Crystal	Symmetry	System	Method	Remark	Result
otherwise bare NiSi(010) slab (Pnma, with b the smallest lattice parameter) carrying 7.1 Br adatoms per nm²	-	removal of one surface atom as SiBr4(g), lateral cell area of 1.13 nm²	RPBE//r²SCAN+rVV10	not checked against measurements; a rebuilt layer, which a real surface needn't reach; an upper bound; the starting surface has a lower form	ΔE_removal at the most favorable site found, with any ligands drawn from the surface 0.50 eV
(101) surface of α-cristobalite SiO2 with a single-silanol density of 4.9 nm⁻²	-	Si atom (bonded to 2 F, and to O of the surface) of intact adsorbed SiF2, θ = 0.61 nm⁻²	PBEsol ΔSCF on r²SCAN+rVV10 geometries	its lab check passed, but had no case like this; at best metastable, as a reacted form is lower	silicon 2p3/2 ionisation energy referred to the adsorbate-free surface's vacuum level after calibration against a single measured line 108.38 eV; Si 2p3/2 core-level shift with respect to the substrate line -0.02 eV
amorphous oxide with a metal composition of In:Ga:Zn = 2:1:1	-	In atom (neighbours O at 2.07, 2.08, 2.11, 2.16 and 2.24 Å; nearest metal Zn at 3.12 Å; 3.38 Å from the defect) at interstitial H (charge 0; as H on metal; nearest metals In at 1.9 Å, Ga at 2.5 Å, In at 3.0 Å, Zn at 3.2 Å and In at 3.3 Å)	HSE06 on r²SCAN geometries	a learned potential made the glass; the structure isn't a minimum in HSE06; this form is never the stable one in HSE06	atomic s spin population ρ_s in the PAW sphere -0.002 electrons; p-projected spin density integrated over the atomic PAW sphere -0.002 electrons; l = 2 spin population in the atom's PAW augmentation sphere 0.000 electrons
amorphous In-Ga-Zn oxide (In:Ga:Zn = 1:3:6)	-	Zn atom (bonded to 4 O; 3.95 Å from the defect) at an O vacancy (charge 0; the missing O was bonded to 2 Ga and 1 Zn; nearest metals Ga at 1.3 Å, Ga at 1.7 Å, Zn at 2.3 Å, Ga at 3.1 Å and Zn at 3.1 Å)	HSE06 on r²SCAN geometries	such values missed their lab check; a learned potential made the glass	⁶⁷Zn quadrupole coupling C_Q (eQV_zz/h) 20.9 MHz
BaCu8As4	I4/m	relaxed using the r2SCAN functional	r2SCAN	-	product of bulk resistivity and electron mean free path for current along a, with constant mean free path 37.9 ×10⁻¹⁶ Ω m²; (ρ₀λ)_c, constant mean free path 12.6 ×10⁻¹⁶ Ω m²; resistivity × mean free path (constant MFP, based on direction-averaged conductivity) 22.8 ×10⁻¹⁶ Ω m²
breakdown of CHCOH already adsorbed on rhodium (111) into COH* and CH*	-	-	rev-vdW-DF2	this method missed its lab check; no saddle, as the path falls straight to the products	E_a along the proposed path (from the adsorbed reactant) 0.44 eV; peak energy of the proposed reaction pathway with respect to the gaseous reactant -3.04 eV
bilayer of α-In2Se3-type In2S3 (fourfold side up) on α-In2Se3-type In2S3 (fourfold side down) midway between AbBcA BaCcB and AbBcA CbAaC stacking	-	stacking listed bottom to top, anions in uppercase	HSE06-D3(BJ) on r²SCAN+rVV10 geometries	not checked against measurements; a layer's own planes slip at some shifts, so it may keep its form only by symmetry; sensitive to the layer spacing, which this method didn't relax	relative energy ΔE (reference: AbBcA BaCcB stacking) 30.63 meV per unit cell
β-Si3N4(0001) with 6.0 NH2 and 6.0 NH per nm²	-	etch step (*N)2(*NH)Si(OCH3) + HF(g) + H2O(g) → (*N)2(*NH)SiF + CH3OH(g) + H2O(g) (HF replacing OCH3, with H2O as the proton's relay), 1.50 nm² cell	HSE06-D3(BJ)//r²SCAN+rVV10	-	calculated electronic gap of the starting thin slab model, counting surface states 4.23 eV; HOMO level of the slab before the etch step (E_vac = 0) -4.88 eV; energy of the lowest unoccupied state of the initial slab, referenced to vacuum -0.65 eV; calculated transition-state bandgap of the thin slab with surface states 4.35 eV; calculated E_g (thin slab with surface states, after the step, any gaseous product desorbed) 4.30 eV; E_HOMO − E_vac of the slab (after the step, any gaseous product desorbed) -5.04 eV
ScF3(100) slab at its fivefold-coordinated site	-	reaction Sc(OCH3)* + F* + Si(CH3)3(OCH3)(g) → Sc(OCH3)2* + SiF(CH3)3(g) at a top Sc atom (originally bonded to 5 F), lateral cell area of 1.62 nm²	r²SCAN+rVV10	not checked against measurements	ΔE_uptake of the ligand -0.01 eV
the gas-phase dissociative electron attachment e⁻ + ZnH(NHtBu) → Zn(NHtBu) + H⁻	-	-	r²SCAN-D4//ωB97X-D3(BJ)	not checked against measurements	thermochemical reaction threshold ΔE(0 K) 2.72 eV
NiAl	Pm-3m	free-standing 0.41 nm thick (111) film, 5 atomic layers, both faces Al-terminated	PBEsol on rescaled r²SCAN geometries	-	g(E_F), electronic density of states per atom at the Fermi level 0.335 states/(eV atom)
TiO2 in the rutile structure	-	monodomain epitaxial (110) film, misfit strain -3%, C2/m symmetry, a ≤ b in the ideal rutile setting, at 0 K and constant strain	LDA	the same calculation in r2SCAN+rVV10 missed its lab check; functionals give different space groups; undoped rutile TiO2 comes out much too soft	average static dielectric constant 75.1; through-thickness static relative permittivity 77.3; ε_a(0) 55.2; static dielectric constant along b 66.3; total (ionic + electronic) dielectric constant in the c direction 104